DFT results

Compound  System  Theory  Remark  Result
polar tetragonal (P4mm) PbZr0.5Ti0.5O3(001) slab between the (001) faces of two short-circuited nickel electrodes  16 cation planes thick, ending in (Zr,Ti)O2 below and PbO above, ordered alloy, fcc Ni strained to fit the film, single domain, polarized toward the top interface, planes counted from the interface that the polarization points away from  r²SCAN+rVV10  not checked against measurements  PDOS of cation plane 13 at the Fermi level 0.00054 per eV per cation; PDOS of cation plane 14 at the Fermi level 0.0036 per eV per cation; PDOS of cation plane 15 at the Fermi level 0.016 per eV per cation; PDOS of cation plane 16 at the Fermi level 0.12 per eV per cation
polar tetragonal (P4mm) PbZr0.5Ti0.5O3(001) slab between the (001) faces of two short-circuited aluminum electrodes  16 cation planes thick, ending in (Zr,Ti)O2 below and PbO above, ordered alloy, fcc Al strained to fit the film, abrupt single-domain model, polarized toward the top interface, planes counted from the interface that the polarization points away from  r²SCAN+rVV10  not checked against measurements; an electrode reconstructed  PDOS of cation plane 13 at the Fermi level 0.00084 per eV per cation; PDOS of cation plane 14 at the Fermi level 0.0024 per eV per cation; PDOS of cation plane 15 at the Fermi level 0.022 per eV per cation; PDOS of cation plane 16 at the Fermi level 0.17 per eV per cation
short-circuited asymmetric capacitor of tetragonal PbTiO3 (001) (P4mm) on SrRuO3(001) with SrO termination, topped by Ag(001)  17 cation planes thick, ending in TiO2, cubic perovskite SrRuO3 and fcc Ag strained to fit the film, abrupt single-domain model, polarized away from the top interface, reached by spontaneous reversal from the opposite polarity, planes counted from the interface that the polarization points away from  r²SCAN+rVV10  not checked against measurements; the top electrode is strained by up to 5.0%  PDOS of cation plane 13 at the Fermi level 0.054 per eV per cation; PDOS of cation plane 14 at the Fermi level 0.0023 per eV per cation; PDOS of cation plane 15 at the Fermi level 0.29 per eV per cation; PDOS of cation plane 16 at the Fermi level 0.0044 per eV per cation; PDOS of cation plane 17 at the Fermi level 0.26 per eV per cation